DFT results

[GGA-PBE] FeCoW2O8 (space group P2), +2% biaxial strain in the (001) plane: cell length a = 4.794 Å, b lattice parameter = 5.852 Å, lattice parameter c = 4.898 Å, mass density = 7.377 g/cm^3, avg. NN distance r_NN = 1.904 Å, smallest first-neighbour distance of cobalt = 2.069 Å
[GGA-PBEsol] ordered ZrSnS0.5Se3.5, 2D form, +2.4% uniaxial strain in its plane, at right angles to a shortest lattice vector, other dimensions held: avg. NN distance r_NN = 2.642 Å, out-of-plane distance between the outermost atoms = 3.205 Å, smallest first-neighbour distance of sulfur = 2.537 Å, longest S bond length in the first coordination shell = 2.598 Å
[GGA-PBEsol] Rb2Se3 (space group #36), -2.25% uniaxial strain along [010], other dimensions held: avg. NN distance r_NN = 2.796 Å, smallest first-neighbour distance of rubidium = 3.334 Å, longest Rb bond length in the first coordination shell = 3.893 Å
[r²SCAN+D4] Hg3SeTe2 (space group #21) (remark: doubtful: it includes the strain energy of another functional's geometry): energy difference ΔE with respect to the I-4m2 ordered configuration = -0.012 meV/atom
[SevenNet-l3i5 (machine-learned potential)] InBSeF4 (space group #216): minimum optical phonon frequency ω_min at the Γ point (imaginary modes negative) = -81.55 cm⁻¹
[PBE+D3(BJ)] 1T-TiTe2 (space group P-3m1): basal-plane resistivity scaling figure of merit (ρ_0λ) = 15.99 10⁻¹⁶ Ω m²
[LAK] W2MoO9 (space group Cmmm) (remark: doubtful: it includes the strain energy of another functional's geometry): enthalpy of formation = -2.24 eV atom⁻¹
[GGA-PBE] ordered BaZr0.5Ti0.5O3 (space group #123), +2% biaxial strain in the (001) plane: V/N = 14.5 Å^3/atom
[AM05] KScHf2O6 (space group #38), at 10 GPa (remark: doubtful): electron effective mass = 2.47 m_0
[GGA-PBE] Ba2SrTi3O9 (space group Cmmm): minimum optical phonon frequency ω_min at the Γ point (imaginary modes negative) = -212.8 cm⁻¹
[SevenNet-0 (machine-learned potential)] MoCu2Al (space group #216): bulk modulus K = 169 GPa
[GGA-PBE] W2Mo8Ru4Co (space group #136): V/N = 15.0 Å^3/atom